r²SCAN+rVV10 gives orthorhombic Cs1 Er1 Te3 Zn1 (No. 63) a lattice thermal conductivity in its best direction at 300 K by the Boltzmann equation in r2SCAN of 1.90 W/(m K).